Computed values

At the r²SCAN ΔSCF on r²SCAN+rVV10 geometries level, a surface Hf atom (bonded to 6 O, and to N of the adsorbate; 1.1 Å below the adsorbate-free surface's top heavy atom) beside intact adsorbed pyridine on hydroxylated m-HfO$_{2}$(001) at a bridging OH coverage of 7.6 nm⁻² (coverage 0.95 per nm²) (remark: its lab check passed, but had no case like this; less sure for a transition metal in a compound) shows an E$_{B}$(Hf 4f7/2) − E$_{B}$(substrate Hf 4f7/2) of -0.07 eV, an initial-state component of the Hf 4f7/2 binding energy shift with respect to the substrate line of -0.22 eV and a final-state (screening) contribution to the Hf 4f7/2 binding energy shift from the substrate line of 0.15 eV.